{"formula": "cuprite (red copper oxide)", "case": "defect pair of interstitial hydrogen and the copper vacancy, charge 0, C3v symmetry, atom: the defect's H, with 1 O as neighbours", "xc": "r2SCAN", "remark": "may depend on the cell's size and k-points", "H···A distance (A = nearest acceptor faced by O–H, here O) [Å]": 1.57, "D···A distance (O–H···O, nearest acceptor faced by the bond) [Å]": 2.6, "O-H···O angle to the nearest acceptor that the O-H bond points toward [°]": 180}